Simulation summary

B3LYP-D4/C-PCM run on aqueous cleavage of the Zr-O bond of ZrF3-OSi(OH)3 (a cluster model of a silicate of Zr) by water, hydrolysis pathway, in pure water, 3 extra water molecules treated explicitly (remark: this method missed its lab check; the metal has fewer neighbors than in many solids, so may react far more easily than its film; the metal may hold too few waters; ωB97M-V's barriers on metals are below measured ones; forms with a further bridge, which can be much lower, were left out) finished: Gibbs energy rise at 25 °C (between the two points that set ωB97M-V's barrier) = 68.8 kJ/mol
B3LYP-D4/C-PCM run on the aqueous cleavage of the B-O bond of B(OH)2-OSi(OH)3 (a cluster model of borosilicate glass) by water, no further explicit waters, etchant at 1 mol/L, direct path with no adduct (remark: this method missed its lab check) finished: Gibbs energy rise at 25 °C (between the two points that set ωB97M-V's barrier) = 136.6 kJ/mol
B3LYP-D4/C-PCM run on HCl-induced splitting of Cd(OH)(H2O)2-SH (CdS model cluster) at its Cd–S bond under aqueous conditions, 1 M pre-complexed etchant, +3 explicit H2O, new metal-ligand bond forms first (remark: this method missed its lab check; the metal has fewer neighbors than in many solids, so may react far more easily than its film; the metal may hold too few waters; ωB97M-V's barriers on metals are below measured ones) finished: Gibbs energy rise at 25 °C (between the two points that set ωB97M-V's barrier) = 66.8 kJ/mol
B3LYP-D4/C-PCM run on the aqueous cleavage of the Si-O bond of Si(OH)3-OSi(NH2)3 (a cluster model of silicon oxynitride) by OH⁻, 3 further explicit waters, etchant at 1 mol/L, associative path (remark: this method missed its lab check) finished: Gibbs energy rise at 25 °C (between the two points that set ωB97M-V's barrier) = 70.0 kJ/mol
B3LYP-D4/C-PCM run on the aqueous cleavage of the Si-O bond of SiH2(GeH3)-OH (a cluster model of SiGe) by HF, 3 further explicit waters, etchant at 1 mol/L, associative path (remark: this method missed its lab check) finished: Gibbs energy rise at 25 °C (between the two points that set ωB97M-V's barrier) = 63.8 kJ/mol
B3LYP-D4/C-PCM run on Si-O bond scission in Si(CH3)2(OH)-OSiH3 (low-k SiCOH cluster model) by aqueous OH⁻ in the presence of N(CH3)4⁺, 1 M pre-complexed etchant, +3 explicit H2O, associative route (remark: this method missed its lab check) finished: Gibbs energy rise at 25 °C (between the two points that set ωB97M-V's barrier) = 75.0 kJ/mol
B3LYP-D4/C-PCM run on scission of the Si-N bond of SiF3-N(SiH3)2 (a Si3N4 model cluster) by HF2⁻ in aqueous solution, 6 additional explicit water molecules, 1 M etchant, associative mechanism (remark: this method missed its lab check; rough, as its top isn't a saddle; ωB97M-V's Si-N barriers are far below those from measured etch rates) finished: Gibbs energy rise at 25 °C (between the two points that set ωB97M-V's barrier) = 33.0 kJ/mol
B3LYP-D4/C-PCM run on reaction in which HF2⁻, accompanied by NH4⁺, splits the Si–N bond of the silicon nitride model fragment SiH(OH)2-NHSiH3 in an aqueous medium, 1 M pre-complexed etchant, +3 explicit H2O, associative route (remark: this method missed its lab check; ωB97M-V's Si-N barriers are far below those from measured etch rates) finished: Gibbs energy rise at 25 °C (between the two points that set ωB97M-V's barrier) = 53.3 kJ/mol
B3LYP-D4/C-PCM run on scission of the Si-N bond of Si(NH2)2F-NHSiH3 (a Si3N4 model cluster) by OH⁻ in aqueous solution, 6 additional explicit water molecules, 1 M etchant, associative mechanism (remark: this method missed its lab check; ωB97M-V's Si-N barriers are far below those from measured etch rates) finished: Gibbs energy rise at 25 °C (between the two points that set ωB97M-V's barrier) = 49.7 kJ/mol
B3LYP-D4/C-PCM run on aqueous cleavage of the Si-O bond of Si(CH3)2-O in the ring Si(CH3)2O(SiH2O) (a cluster model of a low-k organosilicate) by acid hydrolysis with H3O⁺, 3 additional explicit water molecules, 1 M etchant, associative mechanism (remark: this method missed its lab check; probably too high, as the hydronium must stay beside the bond) finished: Gibbs energy rise at 25 °C (between the two points that set ωB97M-V's barrier) = 47.7 kJ/mol
B3LYP-D4/C-PCM run on the aqueous cleavage of the Al-P bond of Al(OH)2(H2O)-PH2 (a cluster model of AlP) by OH⁻, 3 further explicit waters, etchant at 1 mol/L, hydrolysis (remark: this method missed its lab check; the metal has fewer neighbors than in many solids, so may react far more easily than its film; the metal may hold too few waters; ωB97M-V's barriers on metals are below measured ones) finished: Gibbs energy rise at 25 °C (between the two points that set ωB97M-V's barrier) = 44.1 kJ/mol
B3LYP-D4/C-PCM run on H3PO4-assisted hydrolysis of the Si–N bond of Si(NH2)2-NH in the Si(NH2)2NH(SiH2NH)3 ring (a silicon nitride cluster model) in aqueous solution, 3 additional explicit water molecules, 1 M etchant, associative mechanism (remark: this method missed its lab check; probably overstates the barrier, as another protonated group would leave first; another path, with a much lower barrier, may be taken instead; ωB97M-V's Si-N barriers are far below those from measured etch rates) finished: Gibbs energy rise at 25 °C (between the two points that set ωB97M-V's barrier) = 70.4 kJ/mol
B3LYP-D4/C-PCM run on the aqueous cleavage of the Si-Ge bond of Si(GeH3)3-GeH3 (a cluster model of SiGe) by HF with H3O⁺, 3 further explicit waters, etchant at 1 mol/L, its parts already together, direct path with no adduct (remark: this method missed its lab check; ωB97M-V's barriers for Ge and SiGe are far above those from measured etch rates) finished: Gibbs energy rise at 25 °C (between the two points that set ωB97M-V's barrier) = 163.5 kJ/mol
B3LYP-D4/C-PCM run on H3O⁺-mediated Si–O bond hydrolysis in SiF3–OSi(OH)3 (SiO2 cluster model) in aqueous solution, 2 additional explicit water molecules, 1 M etchant, associative mechanism (remark: this method missed its lab check; probably too high, as the hydronium must stay beside the bond) finished: Gibbs energy rise at 25 °C (between the two points that set ωB97M-V's barrier) = 78.0 kJ/mol
B3LYP-D4/C-PCM run on Si-O bond breaking by HF2⁻(aq) in SiO2 modeled as a Si(OH)2F-OSi(OH)3 cluster, 3 additional explicit water molecules, 1 M etchant, associative mechanism (remark: this method missed its lab check) finished: Gibbs energy rise at 25 °C (between the two points that set ωB97M-V's barrier) = 55.9 kJ/mol
B3LYP-D4/C-PCM run on aqueous oxidation of the Si-Si bond of Si(OH)3-SiH2CH3 (a cluster model of carbon-doped silicon) by HO2⁻, explicit solvation by 3 extra waters, 1 molar etchant, oxidation in more than one elementary step (remark: this method missed its lab check) finished: Gibbs energy rise at 25 °C (between the two points that set ωB97M-V's barrier) = 47.0 kJ/mol
B3LYP-D4/C-PCM run on HF-induced splitting of Ge(SiH3)(OH)2-SiH3 (SiGe model cluster) at its Ge–Si bond under aqueous conditions, 1 extra explicit H2O, 1 M etchant, direct path, no adduct (remark: this method missed its lab check; ωB97M-V's barriers for Ge and SiGe are far above those from measured etch rates) finished: Gibbs energy rise at 25 °C (between the two points that set ωB97M-V's barrier) = 191.0 kJ/mol
B3LYP-D4/C-PCM run on the aqueous cleavage of the Ge-H bond of GeH2(GeH3)-H (a cluster model of germanium) by NH2O⁻, 3 further explicit waters, etchant at 1 mol/L, associative path (remark: this method missed its lab check; ωB97M-V's barriers for Ge and SiGe are far above those from measured etch rates) finished: Gibbs energy rise at 25 °C (between the two points that set ωB97M-V's barrier) = 128.8 kJ/mol
B3LYP-D4/C-PCM run on Si–O bond cleavage in Si(OSiH3)2(OH)-OH (a cluster model of SiO2) by aqueous F⁻ in the presence of NH4⁺, 1 M pre-complexed etchant, +3 explicit H2O, associative route (remark: this method missed its lab check) finished: Gibbs energy rise at 25 °C (between the two points that set ωB97M-V's barrier) = 74.0 kJ/mol
B3LYP-D4/C-PCM run on aqueous cleavage of the Si-O bond of Si(OH)3-OH by water (helped by F⁻), 3 additional explicit water molecules, 1 M etchant, associative mechanism (remark: this method missed its lab check) finished: Gibbs energy rise at 25 °C (between the two points that set ωB97M-V's barrier) = 82.9 kJ/mol
B3LYP-D4/C-PCM run on Ti-O bond breaking by HF2⁻(aq) in TiO2 modeled as a Ti(OH)3-OTi(OH)3 cluster, 3 additional explicit water molecules, 1 M etchant, pathway in which the metal first binds the incoming group (remark: this method missed its lab check; the metal has fewer neighbors than in many solids, so may react far more easily than its film; the metal may hold too few waters; ωB97M-V's barriers on metals are below measured ones; forms with a further bridge, which can be much lower, were left out) finished: Gibbs energy rise at 25 °C (between the two points that set ωB97M-V's barrier) = 50.3 kJ/mol
B3LYP-D4/C-PCM run on Zr-O bond breaking by OH⁻(aq) in ZrO2 modeled as a Zr(OH)F2-OZr(OH)3 cluster, 3 additional explicit water molecules, 1 M etchant, hydrolysis (remark: this method missed its lab check; the metal has fewer neighbors than in many solids, so may react far more easily than its film; the metal may hold too few waters; ωB97M-V's barriers on metals are below measured ones; forms with a further bridge, which can be much lower, were left out) finished: Gibbs energy rise at 25 °C (between the two points that set ωB97M-V's barrier) = 60.0 kJ/mol
B3LYP-D4/C-PCM run on the aqueous cleavage of the Si-O bond of Si(OH)3-OSi(OSiH3)3 (a cluster model of SiO2) by H3PO4, 3 further explicit waters, etchant at 1 mol/L, associative path (remark: this method missed its lab check) finished: Gibbs energy rise at 25 °C (between the two points that set ωB97M-V's barrier) = 60.4 kJ/mol
B3LYP-D4/C-PCM run on aqueous cleavage of the Si-N bond of Si(OSi(OH)3)(OH)2-NHSiH3 (a cluster model of nitride with silica on it) by HF2⁻ with NH4⁺, 1 M pre-complexed etchant, +3 explicit H2O, associative route (remark: this method missed its lab check; ωB97M-V's Si-N barriers are far below those from measured etch rates) finished: Gibbs energy rise at 25 °C (between the two points that set ωB97M-V's barrier) = 31.6 kJ/mol
B3LYP-D4/C-PCM run on the aqueous cleavage of the Si-O bond of Si-OH at a corner of the cage Si4O6, whose other corners bear H (a cluster model of SiO2) by HF2⁻, 3 further explicit waters, etchant at 1 mol/L, associative path (remark: this method missed its lab check) finished: Gibbs energy rise at 25 °C (between the two points that set ωB97M-V's barrier) = 26.2 kJ/mol
B3LYP-D4/C-PCM run on the aqueous cleavage of the Si-C bond of Si(CH3)(OH)2-CH3 (a cluster model of a low-k organosilicate) by HF2⁻, 3 further explicit waters, etchant at 1 mol/L, associative path (remark: this method missed its lab check) finished: Gibbs energy rise at 25 °C (between the two points that set ωB97M-V's barrier) = 181.7 kJ/mol